Calculated properties

Formula, System, Method, Remark, Segregation energy from the film's middle (negative if favorable) [eV per Zr]
unsupported 6-cation-layer slab model of the rutile (P42/mnm) TiO2 (110) surface, "2x1 cell, bare film, Zr-doped at 1 Ti sites, cell area 38 Å², dopants at the surface cation sites", one-shot HSE06 on r2SCAN+rVV10 orbitals and geometries, the same calculation in r2SCAN+rVV10 missed its lab check, 0.100